Task: estimate the PBEsol on HSE06 geometries result for a substitutional indium impurity complexed with a substitutional gold impurity in c-Si (charge 0, spin 1, about C3v symmetry, nucleus: Si with 4 Si at 2.34 to 2.36 Å, 3.93 Å from the atom with the most spin, mean of 6 alike) (remark: the ground state is unsure; the isotropic part lacks core polarization).
Answer: A_iso(²⁹Si) -3.41 MHz and anisotropic ²⁹Si hyperfine constant b (A∥ = a + 2b) -1.66 MHz

Task: estimate the r2SCAN result for germanium substituting for gallium complexed with arsenic substituting for nitrogen in wurtzite GaN (charge +1, atom: N with 1 Ge at 1.88 Å and 3 Ga at 1.96 to 2.00 Å, 1.9 Å from the defect).
Answer: ground-state Bader charge of N -1.60 e and shift in the QTAIM atomic charge of N from its value in the defect-free crystal 0.01 e

Task: estimate the r²SCAN+rVV10//rev-vdW-DF2 result for the reaction H2* → 2 H* on Si-terminated CoSi2(111) precovered with 9.9 Cl per nm² (1.12 nm² cell) (remark: the same calculation in rev-vdW-DF2 missed its lab check on clean surfaces' barriers; the layer has a lower arrangement that the search missed; the barrier may be too high, as the path starts above the reactants' lowest state; the surface itself rearranges; counts from the reactant's rearranged layer; the top may be too high, as its layer is in a higher form than the reactant's; may include a further rebuilding of the surface; DFT didn't follow the whole path; the clean surface's value is doubtful).
Answer: transition-state destabilisation relative to the clean surface, both energies referenced to the gas (positive = less stable) 1.22 eV

Q: What does r2SCAN give for In diffusion along the coincidence interface of Rh(111) with Al-terminated α-Al2O3(0001) (matched at 3:1 surface cells, rotated by 30°, Al2O3 strained by -2.2% and -2.2%) (remark: this method missed its lab check; an idealized interface; the cell's two interfaces act on each other across the thin layer)?
A: The energy of substitutional In relative to the lowest-energy In configuration there is 0.09 eV and the relative energy of the substitutional In–vacancy pair on Rh sites, referenced to the most stable In state there is 0.00 eV.

Task: estimate the r²SCAN on HSE06 geometries result for a vacancy on the oxygen sublattice complexed with silicon substituting for hafnium in o-HfO2 (No. 29) (charge +1, spin 1/2, on the O site with 4 Hf at a mean 2.18 Å, about C1 symmetry, nucleus: Hf with 6 O at 2.05 to 2.24 Å, 3.37 Å from the atom with the most spin) (remark: hardly checked against measurements for such a metal; the electron may be partly the host's own; the orbital term is left out, and may be large; the isotropic part lacks core polarization).
Answer: Hf-177 isotropic HFCC 20.3 MHz and axial part (A∥ − A_iso)/2 of the ¹⁷⁷Hf hyperfine tensor 6.89 MHz

Q: What does r²SCAN+rVV10 give for the reaction Al* + 3 F* + 2 CH3CN(g) → Al vacancy + AlF3(CH3CN)2(g) at a top Al atom (originally bonded to 3 F and 3 O) on fluorinated α-Al2O3(0001), θ(F) = 10.2 nm⁻² (with surface reconstruction, 1.37 nm² surface cell) (remark: not checked against measurements; the surface has many rebuilt forms, and lower ones may exist)?
A: The overall reaction energy, normalized per atom removed is 2.84 eV.

Task: estimate the r²SCAN on r²SCAN+rVV10 geometries result for the reaction Si-C + H2S → Si-SH + H-C of one molecule with one Si-C bond in amorphous SiOCN with 11% H (modelled as Si40O40N18C10H14) (at one 1.88 Å bond picked as typical, with the attacked Si bonded to 2 O, 1 N and 1 C, and the leaving C to 4 Si at angles of 105°, 111° and 122° to the bond) (remark: barely checked against measurements; the glass is a bond-switching model; probably about 0.2 eV too low, to judge by coupled cluster on molecules).
Answer: relative TS energy ΔETS (w.r.t. the gas-phase reactant and guest-free glass) 2.75 eV and Ea (from the molecule's lowest state next to the bond) 2.85 eV

Q: What does G0W0@ωB97X-D3(BJ)//ωB97X-D3(BJ) give for gaseous AlFCl (name: chlorofluoroaluminium) (remark: not checked against measurements)?
A: The binding energy of the occupied level numbered 1 from the HOMO, degenerate sets counted once is 9.4 eV, the binding energy of the occupied level numbered 2 from the HOMO, degenerate sets counted once is 12.5 eV, the binding energy of the occupied level numbered 3 from the HOMO, degenerate sets counted once is 14.0 eV, the binding energy of the occupied level numbered 4 from the HOMO, degenerate sets counted once is 14.5 eV, the binding energy of the occupied level numbered 5 from the HOMO, degenerate sets counted once is 15.3 eV and the binding energy of the occupied level numbered 6 from the HOMO, degenerate sets counted once is 16.9 eV.